DFT results

Calculations on orthorhombic Y₂SeSTe in Imm2, orthorhombic with HSE12 yield a calculated electronic band gap of 2.67 eV.
Calculations on the (001) monoclinic Pd₂Au₂AgCu₂ surface in C2/m, monoclinic (t_film = 5.9 Å) with HSE06 hybrid DFT (remark: doubtful) yield a DOS within ~0.2 eV of E_F of 0.212 states/eV per atom.
Calculations on trigonal HfTiNbN₃ in P3m1, trigonal with r2SCAN meta-GGA (remark: doubtful: the result may have an error that comes from the set-up or the analysis) yield a DOS within ~0.4 eV of E_F of 0.399 states/eV per atom.
With DFT (PBEsol), we obtain for the (101) surface of Fe5GaAl4 in P4/mmm (8.4 Å film) an E_vac − E_F of 4.09 eV.
Calculations on trigonal W₂Se₃Te in P3m1, trigonal with r²SCAN+rVV10 yield a length of lattice vector a of 3.362 Å and a c-axis lattice parameter of 26.87 Å.
With PET-OMAD-S (machine-learned potential), we obtain for the (101) surface of Ti4NbGe3 in I4/mcm (4.5 Å film) a specific surface energy of 1.87 J/m2.
With AM05, we obtain for tetragonal CsCuC₂ in P4₂/mmc, tetragonal a calculated widest band gap in the vicinity of the Fermi level of 1.886 eV and a calculated electronic gap between occupied and empty levels of 1.886 eV.
With DFT (PBEsol), we obtain for the (110) tetragonal MgSc₂Mn surface in P4/mmm, tetragonal (t_film = 4.5 Å) a DOS within ~0.2 eV of E_F of 1.199 states/eV per atom, a spin polarization P close to the Fermi level of -6.78 % and a largest atomic spin magnetic moment of 2.338 μB.
Calculations on Mn substituting for Rh in RhBiS2 in R-3m (25% Mn) with optB86b-vdW yield a DOS within ~0.4 eV of E_F of 0.339 states/eV per atom, a spin polarization P close to the Fermi level of 5.91 % and a largest atomic spin magnetic moment of 3.382 μB.
Calculations on the (101) tetragonal Zr₄PtSi surface in P4/mcc, tetragonal (t_film = 8.3 Å) with r2SCAN meta-GGA yield an E_vac − E_F of 3.56 eV.
With DFT (PBEsol), we obtain for the (010) orthorhombic MnBiS₂Cl surface in Pnma, orthorhombic (t_film = 5.7 Å) (remark: not the ground state) an E_vac − E_F of 4.49 eV.
With DFT-LDA, we obtain for a neutral silicon-on-germanium antisite (site 6 of 7) in trigonal Sn₈Ge₇Si in P3m1, trigonal (48-site supercell) (remark: doubtful) a DOS within ~0.4 eV of E_F of 0.150 states/eV per atom.
Calculations on monoclinic AlInSe₅ in Cc, monoclinic with r²SCAN+D3(BJ) yield a heat of formation of -0.56 eV atom⁻¹.
With r2SCAN meta-GGA, we obtain for Hf2MnCo3 in R-3m a DOS within ~0.4 eV of E_F of 0.766 states/eV per atom, a spin polarization P close to the Fermi level of -32.28 % and a largest atomic spin magnetic moment of 2.852 μB.
Calculations on the (110) tetragonal Sc₂ZrPd surface in P4/mmm, tetragonal (t_film = 9.3 Å) with r2SCAN meta-GGA yield an E_vac − E_F of 3.47 eV.
With rev-vdW-DF2, we obtain for a neutral Sb-on-Ir antisite (site 3 of 3) in Sr2Ir4SnSb3 in P-4m2 (30-atom cell) a DOS within ~0.4 eV of E_F of 0.566 states/eV per atom.